DFT results

crystal	symmetry	method	formation energy per atom [eV/atom]
PdAgAu6	Amm2	DFT-r2SCAN	-0.07
FePdSi	P4/nmm	DFT-r2SCAN	-0.37
Ba2AuF6	Cmce	DFT-r2SCAN	-3.10
CsErSiS4	P212121	r2SCAN+rVV10	-1.68
Ba2MoO5	P1	DFT-r2SCAN	-2.75
BaPdCuSn2	P4/nmm	DFT-r2SCAN	-0.55
BeCoSi2O6	Ibam	r2SCAN+U	-2.73
C10H15ClN4O4	P21	r2SCAN+rVV10	-0.22
TlSn2VBr8	P-1	r2SCAN+U+rVV10	-0.90
Li2TaO3	C2/m	DFT-r2SCAN	-2.57
LiYAs2O7	C2	DFT-r2SCAN	-2.14
Cs3GaSn4	Pmmn	DFT-r2SCAN	-0.30